DFT results

1. Ca₃Be₆(B₃O₁₀)(BO₃)₂F in P6₃/m, No. 176: DFT-r2SCAN magnitude of the Be quadrupole coupling constant 0.278 MHz, max. NQR freq. (Be) 0.142 MHz, principal component of the electric field gradient at the fluorine site -2.13 ×10²¹ V/m², η_Q(F) 0.00
2. Au₂SiS₃ in Pnnm, No. 58: r²SCAN+rVV10 per-atom electron population of the occupied Au(5d) states 9.6, occupied Au 5d band centre relative to the VBM -3.43 eV, per-atom electron population of the occupied Si(3p) states 2.2, per-atom electron population of the occupied S(3p) states 4.6, occupied S 3p band centre relative to the VBM -3.97 eV
3. L12 Pt₃Ga: DFT-r2SCAN reflectance (λ = 450 nm) 68 %, reflectance (λ = 550 nm) 64 %, reflectance (λ = 633 nm) 63 %, reflectance (λ = 650 nm) 62 %
4. TbAuIn in P6̄2m, No. 189: DFT-r2SCAN shortest Au–In distance 2.83 Å, shortest Tb–Au distance 3.07 Å